Calculated properties

Q: What does HSE06 with spin-orbit coupling where it matters, at 300 K give for Ag2ZnSiS4 in I-4, No. 82?
A: The density of states effective mass for electrons mde with the HSE06 hybrid functional is 0.23 m_0.

Task: estimate the HSE06 with spin-orbit coupling where it matters, at 300 K result for tetragonal silver indium diselenide.
Answer: density of states effective mass for electrons mde with the HSE06 hybrid functional 0.10 m_0

Q: What does DFT-HSE06 give for Ra2DyNbO6 in Fm-3m, No. 225 (remark: without spin-orbit coupling)?
A: The density of states effective mass for electrons mde with the HSE06 hybrid functional is 3.33 m_0, the electron Fermi-surface complexity factor calculated with the HSE06 hybrid functional is 10.1, the HSE06 conduction-band effective mass in the light-mass direction is 0.71 m_0, the largest principal electron effective mass (HSE06) is 0.71 m_0, the minimum same-k energy spacing from the lowest conduction band to the next near the conduction band minimum in HSE06 is 0.00 eV and the assured Nv*K* for electrons (HSE06) is 8.1.

Task: estimate the HSE06 with spin-orbit coupling where it matters, at 300 K result for BaAu2GeSe4 in I222, No. 23.
Answer: density of states effective mass for electrons mde with the HSE06 hybrid functional 0.44 m_0